- glassy InGaZnO₄, O atom (bonded to 1 Ga and 2 Zn; 3.40 Å from the defect) at an O vacancy holding one H (charge +1; as H on metal; the missing O was bonded to 1 Ga and 2 Zn; nearest metals Zn at 1.8 Å, Zn at 2.6 Å, Ga at 3.5 Å, Zn at 3.6 Å and Zn at 3.6 Å): r²SCAN (remark: not checked against measurements; a learned potential made the glass; includes a lasting rearrangement of the glass; without the cell's charged background, about 0.2 eV higher per unit of positive charge; with the core hole its sign may differ) initial-state chemical shift of the O 1s binding energy from its mean in the defect-free film -0.15 eV, O 1s binding energy shift in the initial-state approximation, relative to the same atom without the defect -0.17 eV